Simulation summary

With PBE+D3(BJ), we obtain for TaPtSe4 (P2/m) a lattice constant a of 5.740 Å, a lattice constant b of 3.628 Å, a lattice constant c of 6.253 Å, a density of 8.824 g/cm³, a mean distance to the nearest neighbour of 2.556 Å and a β of the conventional cell of 90.49 °.
Calculations on W2Mo2Se7Te (Pm) (-1% biaxial strain in the (001) plane) with PBE+D3(BJ) yield a lattice constant a of 5.664 Å, a lattice constant b of 3.274 Å, a lattice constant c of 12.97 Å, a density of 8.557 g/cm³, a mean distance to the nearest neighbour of 2.542 Å and a shortest distance from Mo to its first shell of neighbours of 2.522 Å.
With r2SCAN, we obtain for Y3InN4 (R-3m) (-0.8% uniaxial strain along [0001]) a lattice constant a of 3.448 Å, a lattice constant c of 32.78 Å, a density of 6.456 g/cm³, a mean distance to the nearest neighbour of 2.407 Å, a shortest distance from Y to its first shell of neighbours of 2.395 Å and a longest distance from Y to its first shell of neighbours of 2.441 Å.
Calculations on PbSnSTe (P4/mmm) (at 3 GPa) with r2SCAN yield a lattice constant a of 4.334 Å, a lattice constant c of 6.076 Å, a density of 7.066 g/cm³, a mean distance to the nearest neighbour of 3.038 Å, a shortest distance from Sn to its first shell of neighbours of 3.038 Å and a longest distance from Sn to its first shell of neighbours of 3.065 Å.
Calculations on Co4NiSi10 (Immm) (+0.8% biaxial strain in the (001) plane) with r2SCAN yield a lattice constant a of 3.791 Å, a lattice constant b of 5.358 Å, a lattice constant c of 18.69 Å, a density of 5.031 g/cm³, a mean distance to the nearest neighbour of 2.293 Å and a shortest distance from Co to its first shell of neighbours of 2.283 Å.
With r2SCAN, we obtain for Y3CF5 (P-62m) a lattice constant a of 6.542 Å, a lattice constant c of 3.503 Å, a density of 4.780 g/cm³, a mean distance to the nearest neighbour of 2.273 Å, a shortest distance from Y to its first shell of neighbours of 2.205 Å and a longest distance from Y to its first shell of neighbours of 2.304 Å.
With PBE+D3(BJ), we obtain for PbGeCS (P3m1) (-1% biaxial strain in the (0001) plane) a lattice constant a of 3.362 Å, a lattice constant c of 8.061 Å, a density of 6.817 g/cm³, a mean distance to the nearest neighbour of 2.287 Å, a shortest distance from Pb to its first shell of neighbours of 2.636 Å and a longest distance from Pb to its first shell of neighbours of 2.636 Å.
With PBE, we obtain for SrEuAl8 (Cmmm) a lattice constant a of 6.224 Å, a lattice constant b of 11.23 Å, a lattice constant c of 6.223 Å, a density of 3.476 g/cm³ and a mean distance to the nearest neighbour of 2.773 Å.
Calculations on TaTiRu2Rh2Co2 (Pmmm) with PBEsol yield a lattice constant a of 3.689 Å, a lattice constant b of 3.782 Å, a lattice constant c of 7.540 Å, a density of 11.91 g/cm³, a mean distance to the nearest neighbour of 2.625 Å and a shortest distance from Ta to its first shell of neighbours of 2.642 Å.
Calculations on CoNi3Si8 (Pmmm) with PBE yield a lattice constant a of 3.829 Å, a lattice constant b of 5.401 Å, a lattice constant c of 7.655 Å, a density of 4.822 g/cm³, a mean distance to the nearest neighbour of 2.327 Å and a shortest distance from Si to its first shell of neighbours of 2.315 Å.
Calculations on B4N3P (Pmm2) (+2.4% uniaxial strain along [010]) with PBEsol yield a lattice constant a of 2.710 Å, a lattice constant b of 5.641 Å, a lattice constant c of 3.821 Å, a density of 3.304 g/cm³, a mean distance to the nearest neighbour of 1.639 Å and a shortest distance from N to its first shell of neighbours of 1.578 Å.
With PBE, we obtain for PrNi10Ge2 (P4/nmm) a lattice constant a of 8.329 Å and a lattice constant c of 4.778 Å.